Computed values

We ran r²SCAN on Y2LuAlO [P4/mmm, #123] (remark: without LO-TO splitting) and found that its highest optical phonon frequency at Γ is 419 cm⁻¹. When MoRu2Si [P4/mmm, #123] is calculated with PBEsol (remark: without LO-TO splitting), the highest optical phonon frequency at Γ is 356 cm⁻¹. When ordered TiSi0.5Ge0.5 [Amm2, #38] is calculated with r²SCAN, the volume per atom is 15 A^3/atom. When MgAu3 [I4/mmm, #139] (on the lattice of TiAu3) is calculated with HSE06, the DOS within ~0.2 eV of EF is 0.240 states/eV per atom and the average vF is 14.84 10⁵ m/s. We ran PET-MAD-S 1.6 (machine-learned potential) on cubic CaGeO3 perovskite (remark: without LO-TO splitting) and found that its highest optical phonon frequency at Γ is 704 cm⁻¹. When ordered K0.5Cs0.5MgAs [P4mm, #99] is calculated with PET-OMAD-S (machine-learned potential), the heat of formation is -0.7 eV/atom. We ran HSE06 on TiGeTe [P4/nmm, #129] and found that its calculated energy gap is 0.0 eV. When TaMo5 [Cmmm, #65] (+2% biaxial strain in the (001) plane) is calculated with PBEsol (remark: without LO-TO splitting), the highest optical phonon frequency at Γ is 261 cm⁻¹. When Y3Ru2Pt [P4/mmm, #123] (on the lattice of Y3Ru2Ni) is calculated with HSE06, the calculated energy gap is 0.0 eV. We ran optB88-vdW on Pt3GeSe4Te4 [Cm] and found that its DOS within ~0.4 eV of EF is 0.362 states/eV per atom. We ran GW (G0W0 from HSE06) on YScIn2N4 [Pmm2, #25] (-3% uniaxial strain along [001], other dimensions held) and found that its calculated energy gap is 2.8 eV. We ran PET-OMAD-S (machine-learned potential) on Pt9Cd2In [P-3m1, #164] and found that its volume per atom is 16 A^3/atom.